Calculated properties

compound & space group & method & remark & result \\
\hline
LaIrAuGe2 & P4/nmm & DFT (r2SCAN) & - & optical reflectivity R at 450 nm 41 %; optical reflectivity R at 550 nm 43 %; optical reflectivity R at 633 nm 50 %; optical reflectivity R at 650 nm 52 % \\
Mg5Pd4Zn & P4/mmm & DFT (r2SCAN) & metallic, and in good metals electrons carry most of the heat & B/G ratio 2.82; longitudinal wave velocity 4.58 km s⁻¹; transverse elastic wave velocity v$_t$ 2.25 km s⁻¹; average elastic wave velocity v$_m$ 2.52 km s⁻¹; Debye temperature θ$_D$ 298 K; amorphous limit of the lattice thermal conductivity 0.80 W m⁻¹ K⁻¹ \\